Q: What does r2SCAN give for SrLaCuO4 (I4mm) (+3% biaxial strain in the (001) plane, other dimensions held) (remark: doubtful)?
A: The E_strain is 20.32 meV/atom.

Q: What does GFN1-xTB (tight binding) give for SnPb3Se4 (Cmmm, No. 65) ((001) biaxial strain, ε = +0.75%)?
A: The E_strain is 1.494 meV/atom and the average in-plane stress (σ_xx + σ_yy)/2 (tensile > 0) is 1.265 GPa.

Q: What does PET-MAD-S 1.6 (machine-learned potential) give for Ga3AlAs4 (R3m, No. 160) (+2% strain along [1-100], no Poisson relaxation)?
A: The E_strain is 3.544 meV/atom and the tension-positive uniaxial stress is 2.435 GPa.

Q: What does rigid-ion Morse (force field) give for Ba3Ti2O7 (Fmm2, No. 42) ((001) biaxial strain, ε = +1%) (remark: doubtful)?
A: The E_strain is 2.395 meV/atom and the average in-plane stress (σ_xx + σ_yy)/2 (tensile > 0) is 2.657 GPa.

Q: What does r2SCAN give for rutile SnO2 (P42/mnm) (+0.75% uniaxial strain along [100])?
A: The E_strain is 0.240 meV/atom and the tension-positive uniaxial stress is 1.038 GPa.

Task: estimate the r2SCAN result for an isolated sheet of Pb2Sn2I7Br (in-plane ε_xx = ε_yy = +1%).
Answer: E_strain 0.754 meV/atom and mean normal membrane stress (tension positive) 0.201 N/m

Task: estimate the SevenNet-l3i5 (machine-learned potential) result for ScBi2AlO6 (R3, No. 146) (+3% (0001) biaxial strain, out-of-plane dimension fixed).
Answer: E_strain 20.88 meV/atom and average in-plane stress (σ_xx + σ_yy)/2 (tensile > 0) 7.968 GPa

Q: What does PET-OMAD-S (machine-learned potential) give for YSc4In2N7 (R3m, No. 160) (-3% (11-20) biaxial strain, out-of-plane dimension fixed)?
A: The E_strain is 33.06 meV/atom and the average in-plane stress (σ_xx + σ_yy)/2 (tensile > 0) is -15.68 GPa.

Q: What does rigid-ion Morse (force field) give for MgZnO2 (P3m1, No. 156) ((0001) biaxial strain, ε = -3%)?
A: The E_strain is 11.89 meV/atom and the average in-plane stress (σ_xx + σ_yy)/2 (tensile > 0) is -5.675 GPa.

Q: What does CHGNet 0.3.0 (machine-learned potential) give for Si4GeC3 (P-43m) (+2% biaxial strain in the (001) plane)?
A: The E_strain is 4.905 meV/atom and the average in-plane stress (σ_xx + σ_yy)/2 (tensile > 0) is 3.119 GPa.

Q: What does PET-OMat-S (machine-learned potential) give for IrCo (Pm, No. 6) ((010) biaxial strain, ε = -2%)?
A: The E_strain is 15.69 meV/atom and the average in-plane stress (σ_xx + σ_yy)/2 (tensile > 0) is -10.11 GPa.

Task: estimate the r2SCAN result for SnSi3Ge4 (I-42m, No. 121) (+3.6% [001]/[110] shear strain).
Answer: E_strain 6.214 meV/atom and shear stress 2.411 GPa

Q: What does rigid-ion Morse (force field) give for GeSi2O6 (C222, No. 21) ((001) biaxial strain, ε = +1%)?
A: The E_strain is 1.205 meV/atom and the average in-plane stress (σ_xx + σ_yy)/2 (tensile > 0) is 1.291 GPa.

Task: estimate the PET-OMat-S (machine-learned potential) result for HfZr2VN4 (Pmm2, No. 25) (uniaxial strain ∥ [010]: -2.4%).
Answer: E_strain 10.20 meV/atom and tension-positive uniaxial stress -12.37 GPa

Task: estimate the PBEsol result for HfPtS4 (P2/m, No. 10) ((001) biaxial strain, ε = -0.8%) (remark: doubtful: it includes the strain energy of another functional's geometry).
Answer: E_strain 1.472 meV/atom

Task: estimate the PBEsol result for sodium orthothioborate (Na3BS3) (C2/c, No. 15) (+1.5% [001]/[010] shear strain).
Answer: E_strain 0.139 meV/atom and shear stress 0.147 GPa

Task: estimate the LDA result for Cd3Ga2SnO8 (Cm, No. 8) ((001) biaxial strain, ε = +1.2%).
Answer: E_strain 2.119 meV/atom and average in-plane stress (σ_xx + σ_yy)/2 (tensile > 0) 2.366 GPa

Q: What does r2SCAN give for antiperovskite Na3OCl ((001) biaxial strain, ε = +2%)?
A: The E_strain is 3.808 meV/atom and the average in-plane stress (σ_xx + σ_yy)/2 (tensile > 0) is 1.637 GPa.

Task: estimate the CHGNet 0.3.0 (machine-learned potential) result for PtNiSi2 (Pmc21) (+0.8% biaxial strain in the (010) plane).
Answer: E_strain 0.758 meV/atom and average in-plane stress (σ_xx + σ_yy)/2 (tensile > 0) 1.044 GPa

Task: estimate the PBE result for an isolated sheet of HfSnSe4 (uniaxially strained by +1% along a shortest lattice vector) (remark: doubtful).
Answer: E_strain 0.944 meV/atom

Q: What does PBEsol give for lithium thiogallate (LiGaS2) (P2_1, No. 4) (uniaxial strain ∥ [100]: +2.4%)?
A: The E_strain is 1.697 meV/atom and the tension-positive uniaxial stress is 1.230 GPa.

Task: estimate the PBE result for CsRbCl2 (P4/mmm, No. 123) (+2% (001) biaxial strain, out-of-plane dimension fixed).
Answer: E_strain 2.855 meV/atom and average in-plane stress (σ_xx + σ_yy)/2 (tensile > 0) 0.743 GPa

Task: estimate the PBEsol result for CsPbCl3 (R3m) (+1% biaxial strain in the (0001) plane).
Answer: E_strain 0.427 meV/atom and average in-plane stress (σ_xx + σ_yy)/2 (tensile > 0) 0.205 GPa

Task: estimate the PBEsol result for Ni6As2P (P-6, No. 174) ((0001) biaxial strain, ε = +2.25%).
Answer: E_strain 7.004 meV/atom and average in-plane stress (σ_xx + σ_yy)/2 (tensile > 0) 3.793 GPa